DFT results

Ru cluster with 2 atoms on a free-standing MoS2 single layer containing V_S at one in 16 top S sites, lowest total energy among the structures sampled, no cluster-surface reaction | HSE06+D3(BJ)//r2SCAN+rVV10 (remark: the same calculation in r2SCAN+rVV10 missed its lab check; the program warned about an electronic state) | binding energy per atom against free atoms (positive if bound) 4.09 eV
a 4-atom Ta cluster on bare Si(100), with buckled dimers (p(2×2)), lowest form found, unreacted with the surface | HSE06+D3(BJ)//r2SCAN+rVV10 (remark: the same calculation in r2SCAN+rVV10 missed its lab check; an atom lies within the surface; the program warned about an electronic state; the flat form isn't level) | binding energy per atom against free atoms (positive if bound) 7.22 eV